Calculations on monoclinic Fe2Pt3Ni (space group P2/m) with RPBE yield a net magnetization of 1.31 μ_B/atom.
Calculations on trigonal Pd5Ni(10-10) surface (space group P-3m1) (4.8 Å slab) with PBE yield a net magnetization of 0.31 μ_B/atom.
Calculations on orthorhombic MnSeO3 (space group Pnma) with PBEsol (remark: not the ground state) yield a net magnetization of 1.00 μ_B/atom.
With LDA, we obtain for the (110) surface of B2 CoFe (space group Pm-3m) (7.9 Å film) a net magnetization of 2.19 μ_B/atom.
Calculations on the (101) surface of SrCo2P2 (space group I4/mmm) (10.6 Å film) with r²SCAN yield a net magnetization of 0.03 μ_B/atom.
Calculations on L12 Ni3Fe with vdW-DF-cx yield a net magnetization of 1.19 μ_B/atom. In experiments on it, the saturation moment per atom is 1.2 μB (Cu3Au type, ordered, approximate).
With PBE, we obtain for monoclinic Fe4Ni (space group C2/m) a net magnetization of 2.18 μ_B/atom. When Fe0.8Ni0.2 (alloy) is measured, the saturation moment per atom is 2.22 μB.
With PBE, we obtain for orthorhombic CrTaO4(010) surface (space group Cmmm) (6.6 Å slab) a net magnetization of 0.50 μ_B/atom.